DFT results

Compound & System & Functional & Remark & Polymorph energy of the bulk from which the slab was cut, measured from the monoclinic (P21/c) bulk [meV per cation] \\
\hline
freestanding (100)-oriented tetragonal HfO$_2$ (P42/nmc) thin film with a thickness of 8 cation layers & hkl for a 3.6 × 3.6 × 5.2 Å cell, surface substitution of 1 × (2 N for 3 O) per 37 Å² cell per side & one-shot HSE06 on r²SCAN+rVV10 orbitals and geometries & not checked against measurements & 155.5 \\